First-principles data

According to r²SCAN+rVV10, a surface Si atom (bonded to 3 Si, and to F of the adsorbate; 2.8 Å below the adsorbate-free surface's top heavy atom) beside reacted ClF3 (split into Cl (on Si) and 3 × F (on Si)) on dimerized Si(100) (2×1) with a monolayer of F, one on each dimer atom (coverage 0.85 per nm²) (remark: other products may be lower) has a Si-Si bond length (min) of 2.32 angstrom, a longest Si–Si bond length of 2.38 angstrom and a silicon–fluorine bond distance to the adsorbate of 1.64 angstrom. At the r²SCAN+rVV10 level, a surface Si atom (bonded to 2 Si and 4 Ti, and to C of the adsorbate; 0.2 Å above the adsorbate-free surface's top heavy atom) beside intact adsorbed CH3 on TiSi$_2$(001) (Strukturbericht C54, clean surface) (coverage 0.64 per nm²) (remark: the thin slab distorts; the surface is metastable, as it has a lower form) shows a Si-Si bond length (min) of 2.51 angstrom, a longest Si–Si bond length of 2.59 angstrom, a distance from Si to its nearest bonded Ti neighbour of 2.65 angstrom, a Si-Ti bond length (max) of 3.02 angstrom and a silicon–carbon bond distance to the adsorbate of 1.95 angstrom.